Simulation summary

rhombohedral AgScO2(01-12) on top of rhombohedral KLaTe2(01-12) | r2SCAN+rVV10 with HSE06 band edges | valence offset (film less substrate): -1.50 eV | conduction offset (film less substrate): 0.06 eV